1. h-BN [P6<sub>3</sub>/mmc], silicon in an interstitial position, with the pure elements as reservoirs: rev-vdW-DF2 with HSE06 band edges (remark: a lower state may be missing; not checked against measurements) ΔH<sub>f</sub> (E<sub>F</sub> = E<sub>VBM</sub> + E<sub>g</sub>/2) 6.08 eV, ground-state defect charge for E<sub>F</sub> − E<sub>V</sub> = E<sub>g</sub>/2 0.00 e
2. CaF2 [Fm-3m], Si on F's site, with the pure elements as reservoirs: HSE (remark: not checked against measurements) ΔH<sub>f</sub> (E<sub>F</sub> = E<sub>VBM</sub> + E<sub>g</sub>/2) 8.55 eV, ground-state defect charge for E<sub>F</sub> − E<sub>V</sub> = E<sub>g</sub>/2 3 e, formation energy in the +3 charge state with the Fermi level at the valence band maximum -5.62 eV, formation energy in the +2 charge state with the Fermi level at the valence band maximum -0.18 eV, formation energy in the +1 charge state with the Fermi level at the valence band maximum 5.64 eV, formation energy in the 0 charge state with the Fermi level at the valence band maximum 12.51 eV
3. 3R-MoS<sub>2</sub> [R3m], phosphorus in an interstitial position, with the pure elements as reservoirs: rev-vdW-DF2 with HSE06 band edges (remark: a lower state may be missing; not checked against measurements) ΔH<sub>f</sub> (E<sub>F</sub> = E<sub>VBM</sub> + E<sub>g</sub>/2) 2.67 eV, ground-state defect charge for E<sub>F</sub> − E<sub>V</sub> = E<sub>g</sub>/2 -1 e
4. AlAs, copper in an interstitial position, with the pure elements as reservoirs: HSE (remark: a lower state may be missing; not checked against measurements) ΔH<sub>f</sub> (E<sub>F</sub> = E<sub>VBM</sub> + E<sub>g</sub>/2) 1.07 eV, ground-state defect charge for E<sub>F</sub> − E<sub>V</sub> = E<sub>g</sub>/2 1 e, formation energy in the +1 charge state with the Fermi level at the valence band maximum 0.02 eV
5. ceria (CeO<sub>2</sub>) [Fm-3m], gallium on the cerium site, with the pure elements as reservoirs: HSE (remark: a hybrid suits this metal reservoir poorly; not checked against measurements) ΔH<sub>f</sub> (E<sub>F</sub> = E<sub>VBM</sub> + E<sub>g</sub>/2) 8.63 eV, ground-state defect charge for E<sub>F</sub> − E<sub>V</sub> = E<sub>g</sub>/2 -1 e, formation energy in the +3 charge state with the Fermi level at the valence band maximum 4.90 eV, formation energy in the +2 charge state with the Fermi level at the valence band maximum 5.80 eV, formation energy in the +1 charge state with the Fermi level at the valence band maximum 7.06 eV, formation energy in the -1 charge state with the Fermi level at the valence band maximum 10.45 eV
6. 4H-SiC [P63mc], Li on C's site, on the 2a site with 4 Si neighbours at a mean 1.89 Å, with the pure elements as reservoirs: rev-vdW-DF2 with HSE06 band edges (remark: not checked against measurements) ΔH<sub>f</sub> (E<sub>F</sub> = E<sub>VBM</sub> + E<sub>g</sub>/2) 5.58 eV, ground-state defect charge for E<sub>F</sub> − E<sub>V</sub> = E<sub>g</sub>/2 1 e
7. CuAu-ordered Ga<sub>0.5</sub>Al<sub>0.5</sub>As, carbon on the aluminum site, an ordered alloy, with the pure elements as reservoirs: HSE (remark: not checked against measurements) ΔH<sub>f</sub> (E<sub>F</sub> = E<sub>VBM</sub> + E<sub>g</sub>/2) 5.24 eV, ground-state defect charge for E<sub>F</sub> − E<sub>V</sub> = E<sub>g</sub>/2 1 e, formation energy in the +1 charge state with the Fermi level at the valence band maximum 4.32 eV, formation energy in the 0 charge state with the Fermi level at the valence band maximum 5.70 eV, formation energy in the -1 charge state with the Fermi level at the valence band maximum 7.19 eV
8. C [Fd-3m], Mn on C's site, with the pure elements as reservoirs: HSE (remark: a hybrid suits this metal reservoir poorly; not checked against measurements) ΔH<sub>f</sub> (E<sub>F</sub> = E<sub>VBM</sub> + E<sub>g</sub>/2) 7.49 eV, ground-state defect charge for E<sub>F</sub> − E<sub>V</sub> = E<sub>g</sub>/2 0.00 e, formation energy in the +1 charge state with the Fermi level at the valence band maximum 6.11 eV, formation energy in the 0 charge state with the Fermi level at the valence band maximum 7.49 eV, formation energy in the -1 charge state with the Fermi level at the valence band maximum 10.59 eV
9. polar orthorhombic ZrO<sub>2</sub>, boron on the zirconium site, with the pure elements as reservoirs: HSE (remark: a hybrid suits this metal reservoir poorly; not checked against measurements) ΔH<sub>f</sub> (E<sub>F</sub> = E<sub>VBM</sub> + E<sub>g</sub>/2) 5.42 eV, ground-state defect charge for E<sub>F</sub> − E<sub>V</sub> = E<sub>g</sub>/2 -1 e, formation energy in the +3 charge state with the Fermi level at the valence band maximum 4.04 eV, formation energy in the +2 charge state with the Fermi level at the valence band maximum 4.68 eV, formation energy in the +1 charge state with the Fermi level at the valence band maximum 5.61 eV, formation energy in the -1 charge state with the Fermi level at the valence band maximum 8.18 eV
10. zinc-blende BP [F-43m], Hf on B's site, with the pure elements as reservoirs: rev-vdW-DF2 with HSE06 band edges (remark: not converged with the cell's size; not checked against measurements) ΔH<sub>f</sub> (E<sub>F</sub> = E<sub>VBM</sub> + E<sub>g</sub>/2) 4.78 eV, ground-state defect charge for E<sub>F</sub> − E<sub>V</sub> = E<sub>g</sub>/2 1 e
11. GaAs, silicon in an interstitial position, with the pure elements as reservoirs: r2SCAN with HSE06 band edges (remark: a lower state may be missing; not checked against measurements) ΔH<sub>f</sub> (E<sub>F</sub> = E<sub>VBM</sub> + E<sub>g</sub>/2) 4.15 eV, ground-state defect charge for E<sub>F</sub> − E<sub>V</sub> = E<sub>g</sub>/2 2 e
12. monoclinic ordered Sc<sub>0.125</sub>Al<sub>0.875</sub>N [Cm], antimony on the aluminum site, an ordered alloy, on the 2a site with 4 N neighbours at a mean 1.91 Å, with the pure elements as reservoirs: rev-vdW-DF2 with HSE06 band edges (remark: not checked against measurements) ΔH<sub>f</sub> (E<sub>F</sub> = E<sub>VBM</sub> + E<sub>g</sub>/2) 6.00 eV, ground-state defect charge for E<sub>F</sub> − E<sub>V</sub> = E<sub>g</sub>/2 2 e
13. Al<sub>2</sub>MgO<sub>4</sub> spinel [Fd-3m], sodium on the aluminum site, with the pure elements as reservoirs: HSE (remark: not checked against measurements) ΔH<sub>f</sub> (E<sub>F</sub> = E<sub>VBM</sub> + E<sub>g</sub>/2) 5.70 eV, ground-state defect charge for E<sub>F</sub> − E<sub>V</sub> = E<sub>g</sub>/2 -2 e, formation energy in the -1 charge state with the Fermi level at the valence band maximum 11.25 eV, formation energy in the -2 charge state with the Fermi level at the valence band maximum 12.88 eV
14. hexagonal La<sub>2</sub>O<sub>3</sub> [P-3m1], potassium in an interstitial position, with the pure elements as reservoirs: r2SCAN with HSE06 band edges (remark: a lower state may be missing; not checked against measurements) ΔH<sub>f</sub> (E<sub>F</sub> = E<sub>VBM</sub> + E<sub>g</sub>/2) 2.11 eV, ground-state defect charge for E<sub>F</sub> − E<sub>V</sub> = E<sub>g</sub>/2 1 e
15. corundum-type Ga<sub>2</sub>O<sub>3</sub>, scandium on the gallium site, with the pure elements as reservoirs: rev-vdW-DF2 with HSE06 band edges (remark: not checked against measurements) ΔH<sub>f</sub> (E<sub>F</sub> = E<sub>VBM</sub> + E<sub>g</sub>/2) -3.87 eV, ground-state defect charge for E<sub>F</sub> − E<sub>V</sub> = E<sub>g</sub>/2 0.00 e
16. tetragonal SnZn<sub>2</sub>O<sub>4</sub> [P4<sub>1</sub>22], gold on the zinc site, on the 4c site with 4 O neighbours at a mean 1.99 Å, with the pure elements as reservoirs: rev-vdW-DF2 with HSE06 band edges (remark: not checked against measurements) ΔH<sub>f</sub> (E<sub>F</sub> = E<sub>VBM</sub> + E<sub>g</sub>/2) 5.04 eV, ground-state defect charge for E<sub>F</sub> − E<sub>V</sub> = E<sub>g</sub>/2 0.00 e
17. As2Se3 [C2/m], N on Se's site, on the 4i site with 3 As neighbours at a mean 2.59 Å, with the pure elements as reservoirs: r2SCAN+rVV10 with HSE06 band edges (remark: not checked against measurements) ΔH<sub>f</sub> (E<sub>F</sub> = E<sub>VBM</sub> + E<sub>g</sub>/2) 1.82 eV, ground-state defect charge for E<sub>F</sub> − E<sub>V</sub> = E<sub>g</sub>/2 -1 e
18. monoclinic ordered In<sub>0.125</sub>Al<sub>0.875</sub>N [Cm], arsenic on the nitrogen site, an ordered alloy, on the 2a site with 4 Al neighbours at a mean 1.94 Å, with the pure elements as reservoirs: r2SCAN with HSE06 band edges (remark: not checked against measurements) ΔH<sub>f</sub> (E<sub>F</sub> = E<sub>VBM</sub> + E<sub>g</sub>/2) 4.04 eV, ground-state defect charge for E<sub>F</sub> − E<sub>V</sub> = E<sub>g</sub>/2 0.00 e
19. 2H-WS<sub>2</sub> [P6<sub>3</sub>/mmc], lead on the tungsten site, with the pure elements as reservoirs: rev-vdW-DF2 with HSE06 band edges (remark: not checked against measurements) ΔH<sub>f</sub> (E<sub>F</sub> = E<sub>VBM</sub> + E<sub>g</sub>/2) 6.38 eV, ground-state defect charge for E<sub>F</sub> − E<sub>V</sub> = E<sub>g</sub>/2 -1 e
20. Cu2O [Pn-3m], In on Cu's site, with the pure elements as reservoirs: rev-vdW-DF2 with HSE06 band edges (remark: not converged with the cell's size; not checked against measurements) ΔH<sub>f</sub> (E<sub>F</sub> = E<sub>VBM</sub> + E<sub>g</sub>/2) 0.32 eV, ground-state defect charge for E<sub>F</sub> − E<sub>V</sub> = E<sub>g</sub>/2 0.00 e
21. orthorhombic Si<sub>2</sub>ON<sub>2</sub> [Cmc2<sub>1</sub>], lithium on the silicon site, with the pure elements as reservoirs: r2SCAN with HSE06 band edges + a polaron self-interaction correction (remark: not checked against measurements) ΔH<sub>f</sub> (E<sub>F</sub> = E<sub>VBM</sub> + E<sub>g</sub>/2) 5.51 eV, ground-state defect charge for E<sub>F</sub> − E<sub>V</sub> = E<sub>g</sub>/2 -2 e
22. orthorhombic Sb<sub>2</sub>Se<sub>3</sub>, erbium on the antimony site, on the 4c site with 6 Se neighbours at a mean 2.95 Å, with the pure elements as reservoirs: r2SCAN+rVV10 with HSE06 band edges (remark: the guest's 4f shell is frozen; not checked against measurements) ΔH<sub>f</sub> (E<sub>F</sub> = E<sub>VBM</sub> + E<sub>g</sub>/2) -4.33 eV, ground-state defect charge for E<sub>F</sub> − E<sub>V</sub> = E<sub>g</sub>/2 0.00 e
23. 2H-MoSe2 [P63/mmc], Al on Mo's site, with the pure elements as reservoirs: rev-vdW-DF2 with HSE06 band edges (remark: not checked against measurements) ΔH<sub>f</sub> (E<sub>F</sub> = E<sub>VBM</sub> + E<sub>g</sub>/2) 2.45 eV, ground-state defect charge for E<sub>F</sub> − E<sub>V</sub> = E<sub>g</sub>/2 -1 e
24. ZnO, potassium on the zinc site, with the pure elements as reservoirs: rev-vdW-DF2 with HSE06 band edges (remark: not converged with the cell's size; not checked against measurements) ΔH<sub>f</sub> (E<sub>F</sub> = E<sub>VBM</sub> + E<sub>g</sub>/2) 2.42 eV, ground-state defect charge for E<sub>F</sub> − E<sub>V</sub> = E<sub>g</sub>/2 -1 e